Computed values

Within r²SCAN + transition-state theory with a kT/h prefactor, a Si dangling bond (backed by three Si, a centre of the Pb family) near the interface of model 2 of the SiO2/Si(001) interface (1.1 Å into the Si from interface 1, total charge 0, reaction: Si-H → bare Si + H in a nearby bond) (remark: one path at one site in one model; the same calculation in HSE06 missed its lab check) is found to have a log10 of the zero-point-corrected forward rate per second (at 125 °C) of -18.5, a log10 of the zero-point-corrected forward rate per second (at 400 °C) of -5.5, a log10 of the zero-point-corrected reverse rate per second (at 125 °C) of 5.1 and a log10 of the zero-point-corrected reverse rate per second (at 400 °C) of 8.5.
Within RPBE + transition-state theory with a kT/h prefactor, an O vacancy near the interface of SiO2 on Si0.75Ge0.25(001) at the in-plane lattice constant of Si (5.7 Å into the amorphous SiO2 from interface 1, total charge 0, reaction: Si-Si + HF → Si-F + H-Si) (remark: one path at one site in one model; the reactants have a lower arrangement; not checked against measurements) is found to have a log10 of the zero-point-corrected forward rate per second (at 125 °C) of -1.3 and a log10 of the zero-point-corrected forward rate per second (at 400 °C) of 4.7.